Calculated properties

compound	space group	case	measured	method	remark	calculated electronic band gap [eV]
zinc telluride	I4/m, tetragonal	-	ZnTe (phase not stated): band gap = 2.25 eV (direct, mainly room-temperature values)	HSE06 hybrid DFT	-	2.03
cubic perovskite potassium tantalate	-	-	band gap = 3.62 eV (cubic perovskite, 286 K, second of two analyses of same data, Faraday effect)	r2SCAN+D3(BJ)-ATM	-	2.64
Y2CoGa3	Cm, monoclinic	-	-	HSE06 hybrid DFT	-	0.00
tetragonal silver gallium sulfide	-	-	band gap = 2.76 eV (chalcopyrite)	HLE17	-	2.07
LaCuAl2Ga	I4mm	-3% biaxial strain in the (001) plane	-	r2SCAN+SOC	-	0.00
Sr2ScO4	I4/mmm, tetragonal	-	-	HSE12s	-	0.00
Y2ZrN3	P-3m1, trigonal	external pressure of 12 GPa	-	HSE06 hybrid DFT	-	0.00
Pt2Cu5Ni	I4/mmm, tetragonal	-1% (100) biaxial strain	-	HSE06 hybrid DFT	-	0.00
Bi3AsSe6	R3m, rhombohedral	-1% (0001) biaxial strain	-	HISS	-	0.74
Ga2Al3PSb4	R3m	-	-	M06	-	1.16
Sn2PtSe6	P-3m1, trigonal	-	-	HSE06 hybrid DFT	-	0.49
Ba2HoSbO6	Fm-3m	-4.5% biaxial strain in the (001) plane	-	PBE0-1/3	not the ground state	7.27
ordered Mg0.5Cd0.25Zn0.25O	R-3m, rhombohedral	+1% axial strain in the [0001] direction	-	HSE06 hybrid DFT	-	3.36
H4SnNCl3	R3, rhombohedral	-	-	rVV10	-	2.65
MgHg2ZnTe4	P3m1	-	-	GW (G₀W₀@HSE06)	-	1.03
Mg2ZnO3	I4/mmm, tetragonal	external pressure of 16 GPa	-	HSE06 hybrid DFT	-	4.80